Simulation summary

wurtzite GaN, missing nitrogen atom, charge +2, spin 1/2, about C3v symmetry, nucleus: Ga with 3 N at 1.88 Å, 3.58 Å from the atom with the most spin; PBEsol on HSE06 geometries (remark: this charge is never the stable one); ⁶⁹Ga quadrupolar coupling constant CQ 89.5 MHz; integrated spin magnetization in the atom's Voronoi volume 0.109 electrons
beta-Ga2O3 [C2/m], C on O's site, charge +3, spin 1/2, on the O site with 3 Ga at a mean 1.91 Å, about C1 symmetry, nucleus: Ga with 5 O at 1.88 to 2.04 Å, 2.48 Å from the atom with the most spin; r2SCAN on HSE06 geometries (remark: this charge is never the stable one); ⁶⁹Ga quadrupolar coupling constant CQ 23.7 MHz; integrated spin magnetization in the atom's Voronoi volume 0.027 electrons